Q: What does VASP (PBEsol, Makov-Payne) give for S in Al24Ga24N48?
A: The (+/−) transition level depth is -0.747 eV and the vertical (optical) ionisation energy is -0.180 eV.